Nd3Pd6Sb5 (Pmmn); r2SCAN; volume: 22 Å3/atom
Sc6PdAl5 (Cmmm, No. 65); r2SCAN; interband imaginary permittivity ε″ at 3 eV: 12; interband imaginary permittivity ε″ at 5 eV: 7.9